DFT results

* InGaZnO4 in a low-density amorphous state at 5.53 g/cm³, O atom (bonded to 1 Ga and 2 Zn at 1.81 to 1.95 Å), defect-free, melt-quenched sample 6: LAK on r²SCAN geometries (remark: such values missed their lab check; a learned potential made the glass) ¹⁷O NMR quadrupolar coupling parameter C_Q 3.82 MHz